Computed values

crystal; space group; theory; result
Cs2AgGeBr5Cl; I4mm, #107; DFT (r2SCAN); "DOS within ~0.2 eV of E_F 0.132 states/eV per atom; VRH shear modulus G 13.42 GPa; Young's modulus E in the Hill approximation 34.85 GPa; C11 45.49 GPa; C12 21.88 GPa; C13 19.84 GPa"
Rh3Sn4; R-3m, #166; hybrid DFT (HSE06); DOS within ~0.2 eV of E_F 0.571 states/eV per atom
HgPb3S3Se; Pmmm, #47; DFT (LDA); DOS within ~0.2 eV of E_F 0.072 states/eV per atom
Ag3Cu5; Cm, #8; DFT (r2SCAN); DOS within ~0.2 eV of E_F 0.265 states/eV per atom